an O vacancy in amorphous In-Ga-Zn oxide (In:Ga:Zn = 1:3:2), 168-atom sample no. 5 by r2SCAN + transition-state theory (remark: a learned potential made the glass; not checked against measurements) => Arrhenius activation energy of the defect diffusivity (q = +2, 100–400 °C) 1.58 eV, log D<sub>0</sub> (base 10, D<sub>0</sub> in cm²/s) from the Arrhenius relation D = D<sub>0</sub> exp(-E<sub>a</sub>/kT), q = +2, 100 to 400 °C -0.7
reaction Ti(CH3CH(CH3)O)2(NH)* + H* → Ti(CH3CH(CH3)O)(NH)* + CH3CH(CH3)OH* on N/Ti-terminated TiN(100) by optB88-vdW//rev-vdW-DF2 (remark: this method puts whole depositions too far uphill) => ΔE<sub>rxn</sub> (species adsorbed separately) 1.50 eV
GaAs (space group P63mc), slip by 1/3[-1-123] on (11-22), between atomic planes 1.28 Å apart by PBEsol on r2SCAN geometries (remark: not checked against measurements) => unstable SFE with both in-plane and out-of-plane relaxation 1598 mJ/m²
dissociative electron capture by gaseous GeHFCl<sub>2</sub> to give GeHCl<sub>2</sub> + F⁻ by r2SCAN-D4//ωB97X-D3(BJ) (remark: not checked against measurements) => thermochemical threshold E<sub>th</sub>(0 K) 1.90 eV
corundum (Al<sub>2</sub>O<sub>3</sub>), carbon incorporated on the oxygen sublattice, q = +4, C relaxed into a vacancy–C_i-like complex, phonon–electron scattering omitted, n<sub>def</sub> = 1 × 10^20 cm^-3 by r2SCAN + T-matrix and Boltzmann transport (remark: this method missed its lab check on dopants that give free carriers) => average mass-only phonon-defect scattering rate at 2 THz 0.0015 ns⁻¹, average mass-only phonon-defect scattering rate at 3 THz 0.0073 ns⁻¹, average mass-only phonon-defect scattering rate at 4 THz 0.023 ns⁻¹, average mass-only phonon-defect scattering rate at 6 THz 0.11 ns⁻¹, average mass-only phonon-defect scattering rate at 8 THz 0.27 ns⁻¹, average mass-only phonon-defect scattering rate at 12 THz 5.4 ns⁻¹
CH<sub>2</sub>F<sub>2</sub> adsorbed on the α-cristobalite SiO<sub>2</sub> (101) surface with 2.4 OSiMe3 nm⁻² and 2.4 OH nm⁻², intact molecule, surface coverage 0.61 nm^-2 by r2SCAN+rVV10 (remark: not checked against measurements; one of several forms of this termination) => ΔE<sub>ads</sub> (negative means binding) -0.46 eV
bare, unpassivated (110) NiAl, surface Al atom (bonded to 6 Ni and 4 Al, and to O of the adsorbate; 0.1 Å above the adsorbate-free surface's top heavy atom; one of 4 alike) beside reacted O2 (split into 2 × O (on Al and Ni)), surface coverage 1.08 nm⁻² by r2SCAN+rVV10 (remark: other products may be lower) => distance from Al to its nearest bonded Ni neighbour 2.41 angstrom, longest Al–Ni bond 2.64 angstrom, d<sub>min</sub>(Al–Al) 2.83 angstrom, maximum bond distance r<sub>max</sub>(Al–Al) 3.00 angstrom, surface–adsorbate Al–O bond length 1.80 angstrom
bare diamond(100), with symmetric dimers (2×1), surface C atom (bonded to 4 C; 1.5 Å below the surface's top heavy atom; one of 8 alike) by r2SCAN+rVV10 => d<sub>min</sub>(C–C) 1.56 angstrom, maximum bond distance r<sub>max</sub>(C–C) 1.57 angstrom
2×1-reconstructed Ge(001), otherwise H-terminated, reaction SiH4(g) → SiH3* + H* (dissociative adsorption; SiH3 goes to the Ge atom and H to the Sn atom) at the two atoms of one dimer (bare Ge and bare Sn), surface supercell of 2.56 nm² by HSE06-D3(BJ)//r2SCAN+rVV10 (remark: not checked against measurements) => adsorption energy prior to reaction, negative for binding -0.40 eV, E(product) − E(separated reactants) -1.44 eV
isolated neutral B–Co atom pair, lowest state found, E(AB) − E(A) − E(B) by scalar-relativistic r2SCAN (remark: not checked against measurements; r2SCAN's free Co atom has a configuration that isn't the lowest in CCSD(T)) => pair potential V(r) at r = 0.6 Å 158.7 eV, pair potential V(r) at r = 0.7 Å 85.30 eV, pair potential V(r) at r = 0.8 Å 45.89 eV, pair potential V(r) at r = 0.9 Å 24.60 eV, pair potential V(r) at r = 1 Å 12.79 eV, pair potential V(r) at r = 1.1 Å 6.000 eV
CpH adsorbed on bare RuAl(110), coverage 1.00 per nm², intact by r2SCAN+rVV10 => net atoms-in-molecules (Bader) charge on the adsorbate -0.58 e, work function shift upon adsorption -0.66 eV
amorphous indium gallium zinc oxide (In:Ga:Zn = 1:3:6 in atomic ratio) with interstitial oxygen, site geometry at q = 0: peroxide, O(1)–Ga 1.92 Å, O(1)–Zn 2.23 Å, O(2)–Ga 1.92, 1.94 Å by HSE (remark: a learned potential made the glass; not checked against measurements, and a related check on crystals missed; the RPA puts such levels lower in energy; one site in one model) => E<sub>CBM</sub> - E(2-/0) 1.25 eV
a-InGaZnO (In:Ga:Zn = 4:1:1), Zn atom (bonded to 4 O at 1.92 to 2.09 Å), pristine, quenched model 3 by r²SCAN (remark: such values missed their lab check; a learned potential made the glass) => ⁶⁷Zn quadrupolar coupling constant C_Q 23.6 MHz, quadrupolar asymmetry parameter η<sub>Q</sub> 0.57
O loss from adsorbed HCOOH to give CHOH* and O* on Mo(110) after preadsorption of 2.3 C5H5 per nm², A = 1.75 nm² by rev-vdW-DF2 (remark: the barrier may be too high, as the path starts above the reactants' lowest state) => transition-state O–C bond length for the bond being broken 1.77 angstrom, imaginary frequency of the transition state (magnitude, rigid slab) 229 cm-1, Q<sub>ads</sub>^TS (Bader, net) -1.05 e, zero-point energy correction to the forward activation energy 0.00 eV
bare (0001) face of cobalt, reaction TiCl4 → TiCl3* + Cl*, in-plane cell area 0.84 nm², pressure of the gas 10 Pa by transition-state theory on r2SCAN+rVV10 (remark: this method missed its lab check on sticking probabilities; the product can fall back, so it assumes a further step that takes 1 s) => log10 of the site-normalized net reaction rate in s⁻¹ at 150 °C, with competing channels neglected 0.8, log10 of the site-normalized net reaction rate in s⁻¹ at 250 °C, with competing channels neglected 0.8, log10 of the site-normalized net reaction rate in s⁻¹ at 350 °C, with competing channels neglected 0.7, log10 of the site-normalized net reaction rate in s⁻¹ at 450 °C, with competing channels neglected 0.7
oxygen vacancy in amorphous In–Zn–O (In:Zn = 2:1), 168-atom supercell, sample 7 by HSE06 + transition-state theory with r2SCAN prefactors (remark: a learned potential made the glass; not checked against measurements; corrected for the glass's own relaxation) => Arrhenius activation energy of the defect diffusivity (q = +2, 100–400 °C) 1.18 eV, log D<sub>0</sub> (base 10, D<sub>0</sub> in cm²/s) from the Arrhenius relation D = D<sub>0</sub> exp(-E<sub>a</sub>/kT), q = +2, 100 to 400 °C -1.9